PBEsol predicts that Cd substituting for In (site 2 of 4) in HgIn4P4S in R3m (1 in 16) has a substitution energy of 1.01 eV.

rMS-RPBEl gives MgCd2Te3 in Cc (remark: doubtful: it includes the strain energy of another functional's geometry) an energy of formation of -0.61 eV/atom.

HSE06+D3(BJ) predicts that substitutional bismuth on the selenium site (Bi_Se) (site 3 of 4) in rhombohedral ordered In0.75Ga0.25Se in R3m (substituted fraction x = 1/16) has a theoretical widest gap near the Fermi level of 0.659 eV and a theoretical gap between filled and empty levels of 0.000 eV.

HSE06 predicts that As substituting for Te (next to 4 Cd) in Mg3Cd3Se4Te2 in P3m1 (1 in 8) (remark: doubtful) has a theoretical widest gap near the Fermi level of 1.233 eV, a net spin moment of the cell of 0.000 μB and a largest spin moment on one atom of 0.000 μB.